DFT results

ωB97M-V/SMD//B3LYP-D4 with no outer waters run on aqueous [WCl5(H2O)], octahedral, doublet finished: lowest W–Cl bond order (Wiberg) = 0.78, highest Wiberg bond index (WBI) between W and Cl = 0.96, Wiberg bond index (WBI) of the W–water bond = 0.38